Simulation summary

Ti2PdN [R-3m, No. 166], neutral Ti on the Pd site (TiPd), 28-atom supercell by DFT-r2SCAN (remark: doubtful: the average over energy may be far from the value at the Fermi level itself, and can even change the other way) => density of states within about 0.4 eV of the Fermi level 0.649 states/eV per atom
RbO8 [P4/mmm, No. 123], neutral O interstitial (O_i), 36-atom supercell by HSE06+D3(BJ) => density of states within about 0.4 eV of the Fermi level 0.392 states/eV per atom
MgZr3Rh4 [R-3m, No. 166] by DFT-PBEsol => density of states within about 0.4 eV of the Fermi level 0.776 states/eV per atom
Ti2CN [P-1] by BEEF-vdW => density of states within about 0.4 eV of the Fermi level 0.330 states/eV per atom
ZnAl5S8 [F-43m, No. 216] by WC (remark: doubtful) => density of states within about 0.4 eV of the Fermi level 0.154 states/eV per atom
Hf2ZrFe4Ge4 [C2/m, No. 12] by rVV10 => density of states within about 0.4 eV of the Fermi level 0.894 states/eV per atom, spin polarisation near the Fermi level -34.60 %, largest spin moment on one atom 1.493 μB
TaVMoC2 [R3m] by DFT-HSE06 => density of states within about 0.4 eV of the Fermi level 0.479 states/eV per atom
IrCuO4 [I41md], neutral Cu-on-Ir antisite, 24-atom cell by DFT-PBEsol => density of states within about 0.4 eV of the Fermi level 0.692 states/eV per atom
Mo4Al3 [I4/mmm, No. 139], Pb at the Al position (PbAl) (next to 8 Al and 6 Mo), sublattice concentration 1/15 by DFT-r2SCAN => density of states within about 0.4 eV of the Fermi level 0.479 states/eV per atom
Hf6N2O [P-31m, No. 162] by DFT-PBEsol => density of states within about 0.4 eV of the Fermi level 0.648 states/eV per atom
Ba8ZnGa2 [P-1, No. 2] by DFT-PBEsol => density of states within about 0.4 eV of the Fermi level 1.019 states/eV per atom
hexagonal BaFeO3, Si at the O position (SiO) (site 1 of 2), sublattice concentration 1/18 by AM05 => density of states within about 0.4 eV of the Fermi level 0.469 states/eV per atom, spin polarisation near the Fermi level -32.05 %, net spin moment of the cell 19.87 μB, largest spin moment on one atom 3.342 μB
T′-phase La2CuO4, As at the O position (AsO) (6-fold site), sublattice concentration 1/20 by r²SCAN+D3(BJ)-ATM => density of states within about 0.4 eV of the Fermi level 0.152 states/eV per atom
Mn4N3 [I4/mmm, No. 139], Sn at the Mn position (SnMn) (5-fold site), sublattice concentration 1/20 by DFT-PBEsol => density of states within about 0.4 eV of the Fermi level 0.587 states/eV per atom, spin polarisation near the Fermi level 20.58 %, net spin moment of the cell 0.254 μB, largest spin moment on one atom 2.635 μB
Ti10CuSb5 [C2] by r²SCAN+D3(BJ)-ATM => density of states within about 0.4 eV of the Fermi level 0.831 states/eV per atom
Ta7Mo [Im-3m, No. 229], neutral Ta vacancy defect (VTa) (next to 8 Ta), 32-atom supercell by DFT-r2SCAN => density of states within about 0.4 eV of the Fermi level 1.089 states/eV per atom
Ge3Si2C [P3m1, No. 156] by DFT-r2SCAN (remark: doubtful: the average over energy may be far from the value at the Fermi level itself, and can even change the other way) => density of states within about 0.4 eV of the Fermi level 0.108 states/eV per atom
CuIn [P63/mmc, No. 194] by optB88-vdW (remark: doubtful) => density of states within about 0.4 eV of the Fermi level 0.383 states/eV per atom
HfZrV4 [F-43m] by DFT-PBEsol => density of states within about 0.4 eV of the Fermi level 1.859 states/eV per atom
V3Cr2Al [P4/mmm] by r²SCAN-L => density of states within about 0.4 eV of the Fermi level 0.871 states/eV per atom
Sr2Au3AgGa4 [C222] by DFT-HSE06 => density of states within about 0.4 eV of the Fermi level 0.390 states/eV per atom
RhNiSi2 [P4mm], Co substituting for Ni, 12.5% Co by DFT-HSE06 => density of states within about 0.4 eV of the Fermi level 0.289 states/eV per atom
AgSn2Bi [P21/m, No. 11], Sb at the Sn position (SbSn), sublattice concentration 1/12 by DFT-r2SCAN => density of states within about 0.4 eV of the Fermi level 0.429 states/eV per atom
Y3Fe8Ni [R-3m], neutral Y vacancy (16-fold site), 36-atom cell by DFT-PBEsol => density of states within about 0.4 eV of the Fermi level 1.072 states/eV per atom, spin polarisation near the Fermi level -24.80 %, net spin moment of the cell 48.81 μB, largest spin moment on one atom 2.293 μB
Zr4MgTi11Ru8 [I4mm] by DFT-HSE06 => density of states within about 0.4 eV of the Fermi level 0.519 states/eV per atom
LaCuIn [P31m, No. 157], Mg at the In position (MgIn), sublattice concentration 1/9 by BEEF-vdW => density of states within about 0.4 eV of the Fermi level 0.727 states/eV per atom
Ni2GaSi [P4/mmm, No. 123] by DFT (LDA) => density of states within about 0.4 eV of the Fermi level 0.269 states/eV per atom
Rb2CrF6 [Fm-3m, No. 225], neutral Rb interstitial (Rb_i), 36-atom supercell by DFT-PBEsol => density of states within about 0.4 eV of the Fermi level 0.447 states/eV per atom, spin polarisation near the Fermi level 100 %, net spin moment of the cell 9 μB, largest spin moment on one atom 1.951 μB
Zr3PtCu2Al3 [P31m, No. 157], neutral Pt on the Al site (PtAl), 27-atom supercell by MS-PBEl => density of states within about 0.4 eV of the Fermi level 0.642 states/eV per atom
BaMg2PtAu [Fmm2, No. 42] by DFT-PBEsol => density of states within about 0.4 eV of the Fermi level 0.420 states/eV per atom
CuNi3O4 [Fmmm, No. 69] by DFT-PBEsol => density of states within about 0.4 eV of the Fermi level 0.502 states/eV per atom, energy of mixing from CuO and NiO in the P42/mmc structure 0.779 meV/atom
Ta3Nb8 [C2/m, No. 12], neutral Nb vacancy defect (VNb) (next to 7 Nb and 1 Ta), 33-atom supercell by DFT-HSE06 => density of states within about 0.4 eV of the Fermi level 1.113 states/eV per atom